DFT results

Crystal & Symmetry & Functional & net magnetic moment μ [μ_B/atom] \\
\hline
delafossite AuAlO$_{2}$ & R$\bar{3}$m & HSE06 & 0.00 \\
Sc$_{3}$ZrCu$_{2}$ & P4/mmm & r2SCAN+rVV10 & 0.00 \\
Li7TaO6 & R3 & r2SCAN & 0.00 \\
SrZnOS & Cmcm & HSE06 & 0.00 \\